DFT results

According to DFT (r2SCAN), missing O atom with 2 H atoms added, near the boundary of amorphous Al₂O₃ on amorphous SiO₂ (1.2 Å deep in a-Al₂O₃, measured from interface 1) (remark: one site in one model; includes a wider rearrangement of the stack; an unsure charge correction; a lower structure may be missing; not checked against measurements) has a −ΔE for the capture of 2 free H atoms, with q = +2 before and after capture of 4.23 eV and a total detachment energy of 2 H to free atoms, Fermi level at midgap of amorphous Al₂O₃ of 4.23 eV.